- Y₆CSe₅ (space group C2/m), (010) face, film thickness 11.9 Å: hybrid DFT (HSE06) electronic density of states near the Fermi level (within about 0.2 eV) 0.566 states/eV per atom
- CuSn₂, (001)-oriented slab, ca. 12 Å thick, outermost tin exchanged for indium: DFT (r2SCAN) electronic density of states near the Fermi level (within about 0.2 eV) 0.481 states/eV per atom
- FeCo₄ (space group I4/m), (101) face, film thickness 7.6 Å: TASK electronic density of states near the Fermi level (within about 0.2 eV) 0.856 states/eV per atom, spin polarization near the Fermi level -67.79 %, highest spin moment of any atom 3.212 μB
- LaScPd₂ (space group P4/mmm), (110) face, film thickness 9.5 Å: hybrid DFT (HSE06) electronic density of states near the Fermi level (within about 0.2 eV) 0.571 states/eV per atom
- Nb8In (space group I4/mmm), (110) surface, 13.9 Å film: rMS-RPBEl electronic density of states near the Fermi level (within about 0.2 eV) 1.133 states/eV per atom
- Nb₂Mo (space group I4/mmm), (001) face, film thickness 4.9 Å: WC electronic density of states near the Fermi level (within about 0.2 eV) 0.841 states/eV per atom
- Sc₅SeS₅ (space group P1̄), (010) face, film thickness 10.9 Å: hybrid DFT (HSE06) electronic density of states near the Fermi level (within about 0.2 eV) 0.181 states/eV per atom
- TaPtS₂Se₂ (space group Cm), 2D form, 3-layer stack: DFT (LDA) electronic density of states near the Fermi level (within about 0.2 eV) 0.581 states/eV per atom
- IrPtNi3Al5 (space group P4mm), (110) surface, 6.2 Å film: DFT (r2SCAN) (remark: doubtful) electronic density of states near the Fermi level (within about 0.2 eV) 0.403 states/eV per atom
- WFe5Al4 (space group P4/mmm): hybrid DFT (HSE06) electronic density of states near the Fermi level (within about 0.2 eV) 0.323 states/eV per atom, spin polarization near the Fermi level -33.20 %, highest spin moment of any atom 2.896 μB
- Pt₄Pd₄Bi (space group I4/mmm): BEEF-vdW electronic density of states near the Fermi level (within about 0.2 eV) 1.009 states/eV per atom
- Y₃NiCu₂Al₃ (space group P6̄2m), (101̄0) face, film thickness 18.0 Å: hybrid DFT (HSE06) electronic density of states near the Fermi level (within about 0.2 eV) 0.625 states/eV per atom
- TiNbVIr, (110)-oriented slab, thickness t ≈ 13 Å: DFT (r2SCAN) electronic density of states near the Fermi level (within about 0.2 eV) 0.803 states/eV per atom
- YbTl₃ (space group Pm3̄m), (111) face, film thickness 8.2 Å: hybrid DFT (HSE06) electronic density of states near the Fermi level (within about 0.2 eV) 0.515 states/eV per atom
- AgZn₄ (space group C2/m): r2SCAN+D4 electronic density of states near the Fermi level (within about 0.2 eV) 0.256 states/eV per atom
- Cu2ZnAl2 (space group Pmmn): HISS electronic density of states near the Fermi level (within about 0.2 eV) 0.186 states/eV per atom
- Rh₂Ni₃, (0001)-oriented slab, t_film ≈ 10 Å, surface ∥ parent {111}_cubic, outermost Ni → Co: DFT (LDA) electronic density of states near the Fermi level (within about 0.2 eV) 1.386 states/eV per atom, spin polarization near the Fermi level -24.17 %, highest spin moment of any atom 1.973 μB
- YSc₂S₃ (space group P3̄m1): SOGGA electronic density of states near the Fermi level (within about 0.2 eV) 0.488 states/eV per atom
- SrIr₂In₂ (space group I4/mmm): DFT (PBEsol) electronic density of states near the Fermi level (within about 0.2 eV) 0.461 states/eV per atom, Hill shear modulus 31.87 GPa, Young's modulus (Voigt–Reuss–Hill average) 87.11 GPa, elastic stiffness coefficient c11 150.4 GPa, elastic stiffness coefficient c12 64.85 GPa, elastic stiffness coefficient c13 98.20 GPa
- Cr3Pd2, (110) film, about 8 Å thick, with Fe for the outermost Cr: DFT (r2SCAN) (remark: doubtful) electronic density of states near the Fermi level (within about 0.2 eV) 0.813 states/eV per atom, spin polarization near the Fermi level 33.58 %, highest spin moment of any atom 3.574 μB
- Ta2Ni3 (space group P4/nmm), (100) surface, 9.4 Å film: r2SCAN+SOC electronic density of states near the Fermi level (within about 0.2 eV) 0.771 states/eV per atom
- Ta₂MoMn (space group P4/mmm), (110) face, film thickness 4.4 Å: PBEsol+SOC electronic density of states near the Fermi level (within about 0.2 eV) 1.192 states/eV per atom, highest spin moment of any atom 2.357 μB, largest absolute orbital contribution to an atom's magnetic moment 0.025 μB
- PuOsB₄ (space group Cmmm), (010) face, film thickness 4.7 Å: DFT (r2SCAN) (remark: not the ground state) electronic density of states near the Fermi level (within about 0.2 eV) 0.373 states/eV per atom, spin polarization near the Fermi level 50.92 %, highest spin moment of any atom 4.474 μB
- Ca₅AuZn₄ (space group P4/mmm), (110) face, film thickness 10.2 Å: DFT (PBEsol) electronic density of states near the Fermi level (within about 0.2 eV) 0.843 states/eV per atom
- Co₃Zn₂Ge₂ (space group R3̄m), (0001) face, film thickness 12.9 Å: DFT (r2SCAN) electronic density of states near the Fermi level (within about 0.2 eV) 0.562 states/eV per atom
- TaAu₂Cu, (110)-oriented slab, ca. 8 Å thick, outermost gold exchanged for silver: hybrid DFT (HSE06) electronic density of states near the Fermi level (within about 0.2 eV) 0.584 states/eV per atom
- Nb5AlSn2 (space group I4/mcm), (101) surface, 11.6 Å film: r2SCAN+SOC electronic density of states near the Fermi level (within about 0.2 eV) 0.668 states/eV per atom
- RuNi (space group P3m1), (112̄0) face, film thickness 3.9 Å: DFT (PBEsol) electronic density of states near the Fermi level (within about 0.2 eV) 1.708 states/eV per atom, spin polarization near the Fermi level -19.74 %, highest spin moment of any atom 0.707 μB
- ScRuNiSi2 (space group I-4m2), (100) surface, 7.7 Å film: DFT (PBEsol) electronic density of states near the Fermi level (within about 0.2 eV) 0.586 states/eV per atom
- Pt7Cu4 (space group P-1), (010) surface, 13.8 Å film: r2SCAN+SOC electronic density of states near the Fermi level (within about 0.2 eV) 0.921 states/eV per atom
- Co₃Ga₂Al₂ (space group R3̄m), (0001) face, film thickness 19.2 Å: DFT (PBEsol) electronic density of states near the Fermi level (within about 0.2 eV) 0.755 states/eV per atom
- La₃Pt₂NiSn₃, (101̄0)-oriented slab, thickness ≈ 13 Å, indices referred to the ordered cell, Y substituted for the outermost La: DFT (r2SCAN) electronic density of states near the Fermi level (within about 0.2 eV) 0.494 states/eV per atom